Simulation summary

Within HSE06+D3(BJ), Al2S2Se in C2/m is found to have an average volume per atom of 20.0 Å³/atom.